DFT results

Formula, Case, Functional, Remark, Equilibrium trap charge state with the Fermi level at E_v of GaN [e], Thermodynamically stable charge state at E_F = E_CBM in GaN [e]
oxygen vacancy near the HfO2/GaN(0001) interface, "N-face (000-1) GaN/a-HfO2 interface 2, site 4.7 Å into the HfO2, bonded to 3 Hf", HISS, one site in one model; shallow levels aren't counted; a lower structure may be missing, 2, 0.00